NiAl in Pm-3m, randomly placed Ta atoms on Al sites, 6.1 per 100 lattice sites, or 12% of the Al sites, begun with parallel moments / PBEsol / root-mean-square displacement of atoms from their ideal lattice positions: 0.05 Å / largest principal strain against the perfect crystal at equal volume, in any cell, uncertain by up to 2 points: 0.9 %
α-cristobalite SiO2(101) slab bearing 4.9 single silanols (≡Si-OH) per square nanometer of surface, band of the bend of OH bonded to Si (mixed with the Si-O stretch of OH bonded to Si; motion of the slab's own bonds; the lower in wavenumber of 2 such; 2 modes per cell) at the reacting site after the step O-SiMe3* + AlCl3 → O-AlCl2* + SiMe3Cl (earlier: SiMe3(NMe2) binds at O-H and loses NMe2 as HNMe2), 1.6 nm² cell / r²SCAN+rVV10 (remark: such values missed their lab check in r2SCAN+rVV10; the product may have lower forms) / harmonic frequency ω of the band's lowest-frequency mode: 874 cm-1 / position of the band's highest-lying mode in the harmonic approximation: 881 cm-1
[Hf(C2H3O2)(OH)(H2O)4]²⁺ + H2O ⇌ [Hf(C2H3O2)(OH)2(H2O)4]⁺ + H⁺ (aq), ligand, in any protonation state: acetate / ωB97M-V/C-PCM//B3LYP-D4 with no outer waters and a literature proton hydration energy (remark: the same calculation in ωB97M-V/SMD missed its lab check) / acidity constant pK_a at 25 °C: -4.9
hydroxylated wurtzite ZnO(0001), with 5.6 bridging OH per nm², surface Zn atom (bonded to 3 O, and to N of the adsorbate; 1.2 Å below the adsorbate-free surface's top heavy atom; one of 2 alike) beside the adsorbed product of the step O-H* + Sn(tBu)(NMe2)3 → O-Sn(tBu)(NMe2)2* + HNMe2, coverage 0.92 per nm² / r²SCAN on r²SCAN+rVV10 geometries (remark: the slab has an unscreened polarization field; the product may have lower forms) / ground-state partial charge on Zn from Bader analysis: 1.24 e / Bader charge of Zn with the core hole (hole charge included): 1.81 e / initial-state ΔBE(Zn 2p3/2) range across like atoms (max − min): 0.13 eV
CW2 in P-31m, No. 162, Zn diffusion by exchange with a vacancy, on W's site, paired with a vacancy of W, rich limits set by the pure elements or spontaneous vacancies, ignoring other compounds / optB86b-vdW on r²SCAN geometries (remark: the same calculation in r2SCAN missed its lab check; diffusion in real samples may be far faster) / Ea for diffusion, equilibrium cv, W-rich: 4.33 eV / Ea for diffusion, equilibrium cv, C-rich: 4.25 eV
clean monoclinic HfO2(001) slab, surface Hf atom (bonded to 4 O, and to Cl of the adsorbate; 0.9 Å below the adsorbate-free surface's top heavy atom) beside intact adsorbed SiMe3Cl, coverage 0.95 per nm² / PBEsol ΔSCF on r²SCAN+rVV10 geometries (remark: its lab check passed, but had no case like this; the surface is metastable, as it has a lower form; its calibration, in a metal, may not carry over; at best metastable, as a reacted form is lower; a bond of the surface opens; less sure for a transition metal in a compound) / binding energy Eb of the hafnium 4f7/2 level with respect to the vacuum level of the surface without adsorbates (calibrated to one measured line): 22.02 eV
CH3 adsorbed on Al-terminated RuAl(100) precovered with 2.5 Me-amd per nm², 1.61 nm² cell, Me-amd: N,N'-dimethylacetamidinate / rev-vdW-DF2 (remark: this method missed its lab check on clean surfaces; the clean surface's cell may differ in width) / change in adsorption energy relative to the clean surface (positive = weaker binding): -0.04 eV
Hf0.5Zr0.5O2:Ba (6.25 cat%) in the monoclinic P21/c phase with compensating V_O on 3.12% of sites, clamped to the polar phase's (001) plane at 0% biaxial strain, in its own lowest orientation, one quasi-random Hf15Zr15Ba2O62 cell / HSE06 on r²SCAN+rVV10 geometries (remark: not checked against measurements) / theoretical Eg (counting any defect levels): 5.45 eV
Si2Ta in P6222, No. 180, La diffusion by exchange with a vacancy, on Si's site, paired with a vacancy of Si / PBEsol on r²SCAN geometries (remark: not checked against measurements; activation energies built on it missed their lab check) / diffusion barrier along [001]: 2.93 eV / upper limit on the migration energy for diffusion in all three dimensions: 3.41 eV / peak energy of the highest impurity–vacancy exchange step, measured from the most strongly bound impurity–vacancy pair: 2.87 eV
CoSi2 in Fm-3m, No. 225, vacancy–Mo complex (Va_Co–Mo_i), in a hole beside the vacant site / RPBE (remark: not checked against measurements) / formation energy relative to that of off-center Mo on Co's site: -0.33 eV / E_f − E_f,min for Mo sites, Co-rich limit bounded by zero native defect formation energy: 1.20 eV / E_f − E_f,min for Mo sites, Si-rich limit bounded by zero native defect formation energy: 0.29 eV / ΔEf relative to the most stable Mo site (midpoint chemical potentials): 0.75 eV
wurtzite GaN, vacancy–Be complex (Va_N–Be_Ga), charge +2 / r2SCAN / avg. Bader charge (2 Ga sites, 3.8 Å from defect center): 1.61 e / avg. Bader charge (2 N sites, 4.2 Å from defect center): -1.59 e
monoclinic O2Zr in P21/c, No. 14, F–Ge complex (F_i–Ge_Zr), charge 0, spin 1/2, about C1 symmetry, nucleus: O with 1 O at 2.07 Å and 3 Zr at 2.21 to 2.25 Å, part of the defect and with the most spin / PBEsol on HSE06 geometries (remark: a lower, rearranged state exists) / a_iso(¹⁷O): -35.8 MHz / anisotropic ¹⁷O hyperfine coupling constant b (A∥ = a + 2b): -82.9 MHz / ¹⁷O quadrupole coupling constant: -7.30 MHz / atomic spin population (Voronoi partitioning): 0.534 electrons